Computed values

Cd₃Sc₂Ge₃O₁₂ [Ia3̄d, cubic] was studied in r²SCAN, where its 4d-projected electron count per Cd site in the occupied bands equals 10, its VBM-referenced center of mass of the occupied Cd 4d partial DOS equals -6.02 eV, its 3d-projected electron count per Sc site in the occupied bands equals 1.2, its VBM-referenced center of mass of the occupied Sc 3d partial DOS equals -2.68 eV, its 4s-projected electron count per Ge site in the occupied bands equals 0.5 and its VBM-referenced center of mass of the occupied Ge 4s partial DOS equals -6.55 eV.
Within HSE06, Sc2UO6 [P42/mnm] is found to have a theoretical smallest direct band-gap energy E_g,dir of 3.85 eV, a theoretical energy gap including spin-orbit interaction of 3.56 eV and a theoretical SOC-corrected minimum direct gap of 3.63 eV.
Within r²SCAN, Ag2MgP2S6 [C2/c] is found to have a K/G of 2.05, a P-wave velocity V_P of 3.84 km s⁻¹, a speed of sound (transverse waves) of 2.09 km s⁻¹, a mean sound velocity v_m of 2.33 km s⁻¹, a Debye characteristic temperature of 250 K and a minimum lattice thermal conductivity of 0.58 W m⁻¹ K⁻¹.
Within HSE06, Tl2HgPaBr6 [P1] is found to have a theoretical smallest direct band-gap energy E_g,dir of 3.03 eV.
the rubidium potassium mercury bromide RbK₂Hg₂Br₇ [I4/mmm, tetragonal] was studied in r²SCAN+rVV10, where its average volume per atom equals 34.3 A^3/atom.
Within r²SCAN+rVV10, the cesium actinium neptunium telluride Cs₃Ac₂NpTe₆ [C2/m, monoclinic] is found to have an electron effective mass at 5° from the a axis of 0.44 m_e, an electron effective mass along b of 0.56 m_e and an effective electron mass at 5° to the ab-plane normal of 0.67 m_e.
Within r²SCAN, the yttrium rhodium platinum silicide Y₂Rh₃PtSi₄ [P4̄m2, tetragonal] is found to have a DOS at E_F with SOC of 0.38 per eV per atom and an atomisation energy per atom including spin-orbit effects of 5.89 eV per atom.
Within r²SCAN, MgNi₆Zn₆ intermetallic [Immm, orthorhombic] is found to have a CIELAB lightness L* of 80, a CIELAB a* (+ red, − green) of 4, a CIELAB b* of 11 and a colour coordinate C* (CIELAB) of 11.